Calculated properties

At the r²SCAN+rVV10 level, UCuCsS₄ (P2₁/m, No. 11) shows a volume magnetization μ0M of 0.082 T and a Fermi-level spin polarization of 64 %.
At the r2SCAN level, Al₃Ru₂Fe (P4/mmm, No. 123) shows an occupation n_3d per Fe atom of 6.8, a normalized first moment of the occupied Fe 3d projected density of states about EF of -2.84 eV, an occupation n_4d per Ru atom of 7.7, a normalized first moment of the occupied Ru 4d projected density of states about EF of -2.37 eV, an occupation n_3p per Al atom of 2.1 and a normalized first moment of the occupied Al 3p projected density of states about EF of -3.97 eV.
At the r2SCAN level, γ-CdO₂H₂ shows a C46 of 0.8 GPa.
According to r2SCAN, Na3Cr3SnS8 (R-3m) has a formation energy per atom of -1.12 eV per atom.